Formula, Symmetry, System, Theory, Result
C3 Hf1 Nb2, C2/m, "ordered, space group C2/m, 44% unlike pairs", LDA, mean density of states in a window of roughly ±0.4 eV centred on EF 0.325 states/eV per atom
BaPbTi2O6, Amm2, +1.6% uniaxial strain along [001], PBEsol, unit-cell parameter a 7.807 Å; cell parameter along the b axis 5.642 Å; c 5.783 Å; mass density 6.992 g/cc; mean nearest-neighbour distance 2.022 Å; shortest bond length from Ba to its first coordination sphere 2.765 Å
Al3 As4 In3 P2, Cm, +0.8% biaxial strain parallel to (010), PBEsol, mh* (harmonic average over directions) 0.150 m0; elastic strain energy 1.273 meV per atom; half-trace of the in-plane stress tensor (compression negative) 1.054 GPa
ordered Hf1.5Zr0.5NbN3, P3m1, -, PET-MAD-S 1.6 (machine-learned potential), E_form -1.7 eV/atom